According to rev-vdW-DF2//r2SCAN+rVV10, the reaction In (adatom) + Ga (top layer) → In (top layer) + Ga (adatom) (an adatom's exchange into the top layer) on clean GaN(10-10) surface (1.32 nm² slab cell) (remark: not checked against measurements) has a ΔE_rxn of 0.83 eV.

According to transition-state theory on HSE06-D3(BJ)//r2SCAN+rVV10, (tert-butylimido)tris(dimethylamido)tantalum adsorbed on amorphous Si3N4, surface groups: 4.3 NH2/nm² + 4.3 NH/nm² (lateral cell area: 1.16 nm²) (remark: not checked against measurements; crowded by its periodic images; one patch of a glass that a learned potential made; the slab has a lower form) has an Ea(molecular desorption, 250 °C) in the Arrhenius rate law of 1.19 eV, a log10 of the first-order rate constant for molecular desorption in s⁻¹ at 150 °C of 5.1, a log10 of the first-order rate constant for molecular desorption in s⁻¹ at 250 °C of 7.9, a log10 of the first-order rate constant for molecular desorption in s⁻¹ at 350 °C of 9.7 and a log10 of the first-order rate constant for molecular desorption in s⁻¹ at 450 °C of 11.0.

At the r2SCAN-D4//ωB97X-D3(BJ) level, the gas-phase dissociation Ta(NtBu)Br → TaBr + NtBu (remark: not checked against measurements; includes a large, rough spin-orbit shift; a ground state's spin is unsure) shows a dissociation energy at 0 K of 6.16 eV.

According to PBEsol on r2SCAN+rVV10 geometries, rutile TiO2 with 1 Mg for Ti and 1 O vacancy in 12 formula units (lowest arrangement found, stress-free, space group Pm, the ideal rutile cell's axes a ≤ b) (remark: this method missed its lab check) has an ε∞ along a of 6.47, a bb component of the electronic dielectric tensor of 6.47 and a cc component of the high-frequency dielectric tensor ε∞ of 7.57.

At the r2SCAN level, a Ga atom (neighbours O at 1.87, 1.89 and 1.90 Å; H at 1.56 Å; nearest metal Ga at 2.93 Å; 1.56 Å from the defect) at an O vacancy holding two H (charge +2; as one H on metal and a hydroxyl; the missing O was bonded to 1 In, 1 Ga and 2 Zn; nearest metals Ga at 1.7 Å, Zn at 2.1 Å, Zn at 2.3 Å, In at 2.8 Å and Ga at 3.5 Å) in amorphous 1:3:2 indium-gallium-zinc oxide (remark: such values missed their lab check; a learned potential made the glass) shows a ⁷¹Ga quadrupolar coupling constant C_Q of 19.5 MHz and an electric field gradient asymmetry parameter of 0.79.

At the PBEsol (partly with r2SCAN force constants) + T-matrix and Boltzmann transport level, an In-for-Be substitution in wurtzite BeO [P63mc, no. 186] (+1 charge state, 1 × 10²⁰ defects per cm³, excluding phonon scattering by free carriers) (remark: the same calculation in r2SCAN missed its lab check on dopants that give free carriers; the defect's scattering is probably a little low; from a small supercell, whose images affect the defect strongly) shows an average phonon-defect relaxation rate 1/τ at 3 THz, force-constant change only of 1.3 ns⁻¹, an average phonon-defect relaxation rate 1/τ at 4 THz, force-constant change only of 5.5 ns⁻¹, an average phonon-defect relaxation rate 1/τ at 6 THz, force-constant change only of 73 ns⁻¹, an average phonon-defect relaxation rate 1/τ at 8 THz, force-constant change only of 190 ns⁻¹, an average phonon-defect relaxation rate 1/τ at 12 THz, force-constant change only of 88 ns⁻¹ and an average phonon-defect relaxation rate 1/τ at 16 THz, force-constant change only of 73 ns⁻¹.

According to HSE06, a Cu-for-Ti substitution in anatase (TiO2) (charge 0, spin 3/2, about C2v symmetry, nucleus: O with 1 Cu at 2.02 Å and 2 Ti at 2.10 Å, 2.02 Å from the atom with the most spin) (remark: a lower, rearranged state exists) has an isotropic hyperfine interaction with the oxygen-17 nucleus of -29.2 MHz, a ¹⁷O anisotropic HFCC A_aniso (A∥ = A_iso + 2A_aniso) of -39.9 MHz, a ¹⁷O quadrupolar coupling constant CQ of -13.3 MHz, an asymmetry parameter η of 0.11, a Voronoi spin population of the atom of 1.006 electrons and a s-projected spin magnetization within the atom's PAW sphere of 0.018 electrons.

According to r2SCAN+rVV10, tetragonal ZrO2 in P42/nmc with Gd at 3.12% and Ga at 3.12% of the cation sites and O vacancies at 1.56% of the O sites for charge neutrality (zero stress, one Zr30GdGaO63 special quasirandom structure (SQS)) has an average Bader charge per Gd atom of 2.22 e, an average Bader charge per Zr atom of 2.69 e, an average Bader charge per Ga atom of 2.00 e and an average Bader charge per O atom of -1.35 e.

At the DLPNO-CCSD(T)/CBS//B3LYP-D4 plus ωB97M-V/SMD solvation level, the reaction H2O2 + Ga(OH)2(AsH2)(H2O) → H2O + Ga(OH)2(OAsH2)(H2O) in aqueous solution (undissociated species, c = 1 mol/L, pure H2O as implicit solvent only) (remark: checked against only a few measurements) shows a change in Gibbs energy on reaction at 25 °C of -316.4 kJ mol⁻¹.

At the ωB97M-V//ωB97X-D3(BJ) level, the In + H dissociation channel of the isolated InH molecule (remark: not checked against measurements) shows a dissociation energy at 0 K of 2.48 eV.

According to r2SCAN on r2SCAN+rVV10 geometries, a Cl atom (in Cl3Hf; bonded to Hf, and to Hf of the surface; accepting an H bond from O) of the adsorbed product of the step O-H* + HfCl4 → O-HfCl3* + HCl on hydroxylated monoclinic HfO2(001), with 7.6 bridging OH per nm² (coverage 0.95 per nm²) (remark: the product may have lower forms) has a Bader atomic charge q(Cl) in the electronic ground state of -0.66 e, a Bader charge on core-ionised Cl, counting the hole's positive charge of 0.05 e and a change in adsorbate Bader electron population from the ground state to the core-hole state (overestimates electron transfer) of 0.20.

At the PBEsol + transition-state theory with r2SCAN vibrations level, the Mo self-adatom on the (111) face of BCC Mo (ideal, unreconstructed surface) (remark: the same calculation in r2SCAN missed its lab check; this ideal face wouldn't be stable in equilibrium) shows a common logarithm of the diffusion coefficient of the individual defect in cm²/s at 300 °C of -19.4.

According to ωB97M-V/SMD//B3LYP-D4, the second transition state of the Si-N bond-breaking wet-etch reaction between aqueous H2SO4 and Si(NHSiH3)2F-NHSiH3 (SiN_x cluster model) (3 further explicit waters, etchant at 1 mol/L, its parts already together, associative path; at this point: Si-N breaks) has a Si-N Wiberg bond order (bond to the leaving group) of 0.08, an IAO-derived charge of the silicon center of 1.87 e and a q_IAO(leaving N) of -1.01 e.

According to r2SCAN, vacant O site near the junction of GeO2 with the (001) surface of Ge (0.6 Å into the amorphous GeO2 from interface 1, total charge 0, reaction: Ge-Ge + HF → Ge-F + H-Ge) (remark: one path at one site in one model; the bonds that change differ from those named; may include a change elsewhere in the stack; the products have a lower arrangement; only H's modes are counted, with one too many at the saddle; not checked against measurements) has a vibrational zero-point term in the forward activation barrier for ¹H of -0.040 eV, a zero-point energy of the transition state minus that of the reactant state, with deuterium of -0.028 eV, a ZPVE correction to the reverse reaction barrier with H of 0.023 eV, a ΔZPE‡_rev (D) of 0.017 eV, a ΔE_ZPE (reaction, H) of -0.063 eV and a ΔZPE of reaction for D of -0.045 eV.

According to binary-encounter-Bethe (BEB) theory on Hartree-Fock orbitals with an ωB97M-V threshold, gaseous AlMe2(SH) (name: dimethyl(sulfanyl)aluminium) (remark: not checked against measurements) has a total electron impact ionisation cross-section at 10 eV of 0.0356 Å², a total electron impact ionisation cross-section at 12 eV of 0.662 Å², a total electron impact ionisation cross-section at 15 eV of 2.07 Å², a total electron impact ionisation cross-section at 20 eV of 5.41 Å², a total electron impact ionisation cross-section at 30 eV of 9.57 Å² and a total electron impact ionisation cross-section at 50 eV of 12.6 Å².

According to r2SCAN+rVV10, the reaction PH3(g) + H* → PH2* + H2(g) (exchange with a surface group; the two bonds swap partners) at a surface Ge atom on H-terminated Ge(111) (1.25 nm² slab cell) (remark: not checked against measurements) has an adsorption energy before reaction (negative if bound) of -0.13 eV, a ΔE_rxn from the separated reactants to the separated products of -0.35 eV, an energy of the adsorbed products relative to the separated reactants, before desorption of -0.37 eV and an E_des of the gaseous product of 0.02 eV.

According to rev-vdW-DF2, SiClF2* dissociation to SiF2* and Cl* on C54-phase TiSi2(131) with mixed Si/Ti termination (indexed with a < b < c) has a Si–Cl distance in the transition state, breaking bond of 2.53 Å, a magnitude of the imaginary vibrational wavenumber at the saddle point, slab kept rigid of 24 cm^-1, a net Bader charge on the adsorbate in the activated complex of -0.76 e and a zero-point energy correction to the forward activation energy of 0.00 eV.

At the transition-state theory on r2SCAN+rVV10 level, one Ne atom in hydrogenated silicon nitride glass (SiN:H, H atomic fraction 20%) represented by Si44N62H26 (remark: not checked against measurements; the glass is a bond-switching model; uncertain by an order of magnitude or more; a real film may be far more permeable; in some cells the barrier is only a lower bound for its path, or the top is approximate, as no saddle converged) shows a 5-cell median of log₁₀ permeability at 25 °C in the dilute limit, with permeability in mol·m/(m²·s·Pa) of -33.7, a 5-cell median of log₁₀ permeability at 200 °C in the dilute limit, with permeability in mol·m/(m²·s·Pa) of -26.4 and a 5-cell median of log₁₀ permeability at 400 °C in the dilute limit, with permeability in mol·m/(m²·s·Pa) of -22.7.

According to r2SCAN on r2SCAN+rVV10 geometries, the Sn-on-Ti substitution at the (101) wall between head-to-tail 90° domains in tetragonal PbTiO3 (defect at (0.5, 0.5, 0.5) in the nonpolar prototype cell, charge 0, areal density on the wall of 1 per 89 Å²) (remark: not checked against measurements) has a domain-wall binding energy of the defect (positive = bound) of 0.156 eV and an abs(E_domain 1 − E_domain 2) of the defect of 0.000 eV.

According to HSE06, BiReO4 [Cmcm, no. 63] (r2SCAN-relaxed structure, a < c < b) has a ballistic conductance per unit area across the (111) plane of 0.438 ×10¹⁵ S/m².

According to CCSD(T)//PBE0-D3(BJ), the gas-phase reaction cyclo[C(CH(CH3)2)CH2CH2C(CH3)CHCH] → cyclo[C(CH(CH3)2)CHCH2C(CH3)CHCH] + H (remark: not checked against measurements) has a ΔH_298K of reaction of 320.5 kJ mol⁻¹.

At the ωB97M-V//ωB97X-D3(BJ) level, gaseous MoMe2 (name: dimethylmolybdenum) (remark: a ground state's spin is unsure) shows a Mo 4d contribution to the orbital occupied by the extra electron at the optimized anion geometry of 48 %, a Mo 5s contribution to the orbital occupied by the extra electron at the optimized anion geometry of 47 % and a root-mean-square orbital radius r_rms of the excess electron (relaxed anion) of 1.8 Å.

At the HISS level, an O vacancy in amorphous In-Ga oxide (In:Ga = 1:2) (180-atom sample no. 6, Fermi level at the conduction band minimum, against ½O2) (remark: a learned potential made the glass; not checked against measurements) shows a defect formation energy at the lowest-energy site, q = +2 of 3.74 eV and a defect formation energy at the lowest-energy site, q = 0 of 3.07 eV.

At the RPBE + Boltzmann transport with electron-phonon scattering level, BaSi [Cmcm, no. 63] (axis convention c < a < b) (remark: the same calculation in r2SCAN missed its lab check on Hall coefficients for a constant mean free path; so anisotropic that a polycrystal's value can lie far from the mean; the functionals disagree on the Hall coefficient's sign) shows a low-field ordinary Hall constant at 295 K for a field applied along the a direction (positive if hole-like) of -28.9 ×10⁻¹⁰ m³/C, an ordinary RH (B ∥ b, B → 0, 295 K) of 51.3 ×10⁻¹⁰ m³/C, an ordinary Hall coefficient R0 in the low-field limit (T = 295 K, H ∥ c, negative for electrons) of -22.5 ×10⁻¹⁰ m³/C and a directionally averaged low-field Hall coefficient R0 at T = 295 K of -0.015 ×10⁻¹⁰ m³/C.

According to r2SCAN with semicore states, an O atom (bonded to 1 In, 1 Ga and 2 Zn at 1.84 to 2.20 Å) in amorphous InGaZnO4 of low density (4.75 g/cm³) (defect-free, quenched sample 1) (remark: such values missed their lab check; a learned potential made the glass) has an electric quadrupole coupling constant C_Q of the O-17 nucleus of 4.37 MHz.

According to HSE06, Y6Pt13Ga4 [Im-3m, no. 229] (r2SCAN-relaxed structure) has an average Fermi velocity of 5.60 ×10⁵ m/s.

At the ωB97M-V/SMD//B3LYP-D4 with no outer waters and a literature proton hydration energy level, the aqueous equilibrium [MnCl3(H2O)2]⁻ ⇌ [MnCl3(OH)]²⁻ + H2O + H⁺ (remark: this method missed its lab check; the method's mean absolute error on like measurements is 4.1 log units) shows a pKa value at 25 °C of 10.4 and a standard reaction Gibbs energy at 25 °C of 59.4 kJ mol⁻¹.

According to HSE06 (relaxed in HSE06), H_i defect in amorphous In-Sn oxide, cation ratio In:Sn = 9:1 (153-atom supercell, sample 5) (remark: a learned potential made the glass; the activation energy is too high, to judge by measurements) has an activation energy for long-range migration out of the deepest trap site, charge +1 of 1.08 eV.

According to rev-vdW-DF2//r2SCAN+rVV10, the removal of one surface atom as H2O(g) on originally adsorbate-free (111) facet of bixbyite In2O3 after an uptake of 5.1 HF per nm² (lateral cell area of 1.78 nm²) (remark: not checked against measurements; a rebuilt layer, which a real surface needn't reach; an upper bound) has an E_removal (easiest site found, any ligands from the surface) of 0.94 eV.

According to rev-vdW-DF2, atomic Si adsorbed on Ni/Si-terminated NiSi(010) (axes b < a < c) has a closest Si(ads)–Ni(surf) contact of 2.26 Å and a shortest adsorbate-surface Si-Si bond length of 2.34 Å.

According to ωB97M-V//ωB97X-D3(BJ), the gas-phase ion-pair formation e⁻ + nPrCOOH → CH3CH2CH2CO⁺ + OH⁻ + e⁻ (parent molecule: butyric acid) (remark: not checked against measurements) has a 0 K thermochemical threshold energy of 9.54 eV.

At the HSE06-D3(BJ)//r2SCAN+rVV10 level, the reaction O-H* + Hf(NEtMe)4 → O-Hf(NEtMe)3* + HNEtMe (Hf(NEtMe)4 = tetrakis(ethylmethylamido)hafnium) at a full inhibitor layer of butylphosphonic acid (bound by BuPO3H2 + OH* → PC4H10O3* + H2O; 3.4 per nm²) on amorphous SiO2 with 4.1 OH per nm² (1.45 nm² cell) (remark: not checked against measurements; from a constrained structure, not a true saddle; one patch of a glass that a learned potential made; the slab has a lower form) shows a transition-state energy referenced to the reactants at infinite separation of 4.80 eV and an energy barrier with respect to the adsorbed state of 5.81 eV.